We ran r2SCAN on Ba$_2$RhPd (P2$_1$/m, no. 11) and found that its reflectance (450 nm) is 47 %, its reflectance (550 nm) is 45 %, its reflectance (633 nm) is 46 % and its reflectance (650 nm) is 47 %.

When Ca$_2$MgAu$_2$Ga$_3$ (Cm, no. 8) is calculated with r2SCAN, the reflectance (450 nm) is 58 %, the reflectance (550 nm) is 55 %, the reflectance (633 nm) is 55 % and the reflectance (650 nm) is 55 %.

When PtAg5Zn6 (Immm) is calculated with r2SCAN, the reflectance (450 nm) is 44 %, the reflectance (550 nm) is 81 %, the reflectance (633 nm) is 90 % and the reflectance (650 nm) is 91 %.

We ran r2SCAN on TaPt$_9$Zn$_2$ (P4/mmm, no. 123) and found that its reflectance (450 nm) is 65 %, its reflectance (550 nm) is 65 %, its reflectance (633 nm) is 62 % and its reflectance (650 nm) is 61 %.